Calculated properties

We ran r²SCAN on B6O (space group R-3m) and found that its calculated minimum vertical gap between the valence and conduction bands is 2.13 eV. When Ba₄GdO₈Sb (space group No. 65) is calculated with HSE, the calculated minimum vertical gap between the valence and conduction bands is 4.70 eV and the calculated E_g^SOC is 4.47 eV. We ran HSE on C₁₃H₁₉NO₃ (space group No. 2) and found that its calculated minimum vertical gap between the valence and conduction bands is 4.20 eV and its calculated E_g^SOC is 4.14 eV. We ran HSE on O₁₃Rb₂Ti₆ (space group No. 12) and found that its calculated minimum vertical gap between the valence and conduction bands is 4.49 eV and its calculated E_g^SOC is 4.36 eV. We ran HSE on RbLaW2O8 (space group C2/m) and found that its calculated minimum vertical gap between the valence and conduction bands is 5.24 eV, its calculated E_g^SOC is 5.16 eV and its calculated E_g^dir (with SOC) is 5.19 eV. When Ba₂O₆ReTl (space group No. 148) is calculated with HSE, the calculated minimum vertical gap between the valence and conduction bands is 2.29 eV, the calculated E_g^SOC is 2.16 eV and the calculated E_g^dir (with SOC) is 2.16 eV. When GeN₂OSi (space group No. 4) is calculated with HSE, the calculated minimum vertical gap between the valence and conduction bands is 5.53 eV and the calculated E_g^SOC is 5.50 eV. We ran HSE on Cl₆InRbV (space group No. 163) and found that its calculated minimum vertical gap between the valence and conduction bands is 2.96 eV. We ran HSE on CrS₃Y (space group No. 62) and found that its calculated minimum vertical gap between the valence and conduction bands is 1.34 eV. When CsF₄LiNa₂ (space group No. 63) is calculated with HSE, the calculated minimum vertical gap between the valence and conduction bands is 8.25 eV and the calculated E_g^SOC is 8.24 eV. We ran r2SCAN+U+rVV10 on Cs2BaMnBr6 (space group Fm-3m) and found that its calculated minimum vertical gap between the valence and conduction bands is 4.46 eV. When MgSb₂Sr₂ (space group No. 36) is calculated with HSE, the calculated minimum vertical gap between the valence and conduction bands is 1.61 eV, the calculated E_g^SOC is 1.17 eV and the calculated E_g^dir (with SOC) is 1.48 eV. When CoCs₂FeS₄ (space group No. 70) is calculated with HSE, the calculated minimum vertical gap between the valence and conduction bands is 1.42 eV. When GeLiPaS₄ (space group No. 74) is calculated with HSE, the calculated minimum vertical gap between the valence and conduction bands is 1.81 eV, the calculated E_g^SOC is 1.59 eV and the calculated E_g^dir (with SOC) is 1.61 eV. When AgCuCdSiTe4 (space group I-4) is calculated with HSE, the calculated minimum vertical gap between the valence and conduction bands is 1.17 eV, the calculated E_g^SOC is 0.94 eV and the calculated E_g^dir (with SOC) is 0.94 eV. We ran GW (G₀W₀@r2SCAN) on As₂NaO₇Sc (space group No. 5) and found that its calculated minimum vertical gap between the valence and conduction bands is 7.03 eV, its quasiparticle renormalization factor Z at the VBM is 0.77, its Z factor at the conduction band edge is 0.83, its calculated E_g^SOC is 6.99 eV and its calculated E_g^dir (with SOC) is 7.03 eV. When Ag₂F₈PbSi (space group No. 10) is calculated with r²SCAN, the calculated minimum vertical gap between the valence and conduction bands is 2.45 eV and the calculated E_g^SOC is 2.15 eV. When MnNa₃O₆Y₂ (space group No. 12) is calculated with r2SCAN+U, the calculated minimum vertical gap between the valence and conduction bands is 1.22 eV. We ran HSE on AlAuHf (space group No. 216) and found that its calculated minimum vertical gap between the valence and conduction bands is 1.13 eV, its calculated E_g^SOC is 0.86 eV and its calculated E_g^dir (with SOC) is 1.18 eV. When C₁₂H₂₂N₆O₁₀ (space group No. 2) is calculated with r2SCAN+rVV10, the calculated minimum vertical gap between the valence and conduction bands is 2.90 eV. When PS₂Se₂Y (space group No. 2) is calculated with HSE, the calculated minimum vertical gap between the valence and conduction bands is 2.72 eV and the calculated E_g^SOC is 2.59 eV. When C₁₈H₂₆N₂O₁₄S₂ (space group No. 2) is calculated with HSE, the calculated minimum vertical gap between the valence and conduction bands is 4.18 eV and the calculated E_g^SOC is 4.12 eV. When C₁₃H₁₀CuN₂O₆ (space group No. 2) is calculated with HSE, the calculated minimum vertical gap between the valence and conduction bands is 3.57 eV. We ran r2SCAN+U on CoGeO₆Y₂ (space group No. 14) and found that its calculated minimum vertical gap between the valence and conduction bands is 3.31 eV. We ran r2SCAN+rVV10 on GeTe₄Tl₂Zn (space group No. 121) and found that its calculated minimum vertical gap between the valence and conduction bands is 0.51 eV and its calculated E_g^SOC is 0.38 eV. When rhombohedral FOSm is calculated with HSE (remark: 4f levels left out), the calculated minimum vertical gap between the valence and conduction bands is 6.24 eV. When Rb₂Te₂ (space group No. 189) is calculated with HSE, the calculated minimum vertical gap between the valence and conduction bands is 1.75 eV, the calculated E_g^SOC is 0.95 eV and the calculated E_g^dir (with SOC) is 1.55 eV. When EuF₇Zr (space group No. 4) is calculated with HSE, the calculated minimum vertical gap between the valence and conduction bands is 5.12 eV. When As₂O₉Sr₂V (space group No. 9) is calculated with HSE, the calculated minimum vertical gap between the valence and conduction bands is 3.24 eV. We ran HSE on Cl₅CsSrTl₂ (space group No. 71) and found that its calculated minimum vertical gap between the valence and conduction bands is 5.09 eV, its calculated E_g^SOC is 4.71 eV and its calculated E_g^dir (with SOC) is 4.71 eV. We ran HSE on C₂₄H₂₂Cu₂I₂N₄ (space group No. 2) and found that its calculated minimum vertical gap between the valence and conduction bands is 3.37 eV, its calculated E_g^SOC is 3.27 eV and its calculated E_g^dir (with SOC) is 3.34 eV. When clinopyroxene ZnSiO3 (space group C2/c) is calculated with GW (G₀W₀@r2SCAN), the calculated minimum vertical gap between the valence and conduction bands is 6.86 eV, the quasiparticle renormalization factor Z at the VBM is 0.80, the Z factor at the conduction band edge is 0.86, the calculated E_g^SOC is 6.63 eV and the calculated E_g^dir (with SOC) is 6.86 eV.